Simulation summary

Q: What does rev-vdW-DF2 give for alpha-CF4 (C2/c)?
A: The net moment is 0.00 μB per atom.

Task: estimate the strained cells' levels (r2SCAN, without spin-orbit coupling) result for calcium antimonide (Ca₃Sb₂) (Pnma) (temperature: 900, bands: hse06, carriers: holes, doping: 19).
Answer: holes' deformation potential 2.5 eV